Computed values

zircon-type HfSiO4, vacant Hf site (VHf), charge -4, atom: Hf with 8 O at 1.96 to 2.43 Å, 3.5 Å from the defect | PBEsol ΔSCF on r²SCAN geometries (remark: such values missed their lab check, which had only other elements; the frozen core may make Hf's shifts 10 to 20% too large) | core-level Hf 4f binding-energy shift (relative to the perfect crystal) -1.45 eV
m-HfO2, defect pair of a vacant O site and a vacant O site (VO–VO), charge 0, on the O site with 4 Hf at 2.14 to 2.25 Å, atom: Hf with 5 O at 2.04 to 2.21 Å, 2.2 Å from the defect | PBEsol ΔSCF on r²SCAN geometries (remark: such values missed their lab check, which had only other elements; the frozen core may make Hf's shifts 10 to 20% too large) | core-level Hf 4f binding-energy shift (relative to the perfect crystal) -0.87 eV